Computed values

When CuMn2Ni (R3m, #160) (under +2.4% shear between [0001] and [11-20]) is calculated with r²SCAN, the average nearest-neighbor distance is 2.404 Å, the minimum first-shell coordination distance d_min of Ni is 2.459 Å and the longest Ni–X distance (X = first-shell neighbor) is 2.543 Å.

We ran PBE on GaSSeTl (P4/mmm, #123) (lattice fixed to that of TlInSSe) and found that its average nearest-neighbor distance is 2.921 Å and its average Ga-site bond length (6 nearest neighbors) is 2.945 Å.

When BaO (Fm-3m, #225) (lattice fixed to that of SrO) is calculated with PBE, the average nearest-neighbor distance is 2.603 Å and the average Ba-site bond length (6 nearest neighbors) is 2.603 Å.

When body-centered cubic Sr (under biaxial strain of +1.6% in the (001) plane, other dimensions fixed) is calculated with PBEsol, the average nearest-neighbor distance is 4.094 Å, the minimum first-shell coordination distance d_min of Sr is 4.094 Å and the longest Sr–X distance (X = first-shell neighbor) is 4.094 Å.

When Ge2PtS4Se2 (P-3m1, #164) (lattice fixed to that of Sn2PtS4Se2) is calculated with rev-vdW-DF2, the average nearest-neighbor distance is 2.519 Å and the average Ge-site bond length (6 nearest neighbors) is 2.572 Å.

When a 2D form of ordered W0.25Mo0.75O3 (both in-plane lattice constants changed by +1%) is calculated with r²SCAN, the average nearest-neighbor distance is 1.769 Å, the thickness excluding van der Waals radii is 6.270 Å, the minimum first-shell coordination distance d_min of Mo is 1.666 Å and the longest Mo–X distance (X = first-shell neighbor) is 2.154 Å.

We ran r²SCAN on Ti2CrN3 (P-3m1) (+4.5% shear strain between [1-100] and [0001]) and found that its average nearest-neighbor distance is 2.077 Å, its minimum first-shell coordination distance d_min of Ti is 2.090 Å and its longest Ti–X distance (X = first-shell neighbor) is 2.198 Å.

We ran PBE on Ga7P3Sb4 (Imm2, #44) (lattice fixed to that of In7P3Sb4) and found that its average nearest-neighbor distance is 2.724 Å and its average Ga-site bond length (4 nearest neighbors) is 2.750 Å.